Computed values

## tetragonal MoO₂ (100)/rhombohedral CuInO₂ (112̄0)
r²SCAN+rVV10 with HSE06 band edges results
remark: this method failed a lab check: a barrier's change between two metals on one substrate
electron barrier: 0.662 eV
hole barrier: 1.02 eV

## cubic PbTiO₃ (100) on top of tetragonal LaCuOSe (101), fit 2
r²SCAN+rVV10 with HSE06 band edges results
valence offset (film less substrate): -1.90 eV
conduction offset (film less substrate): -1.82 eV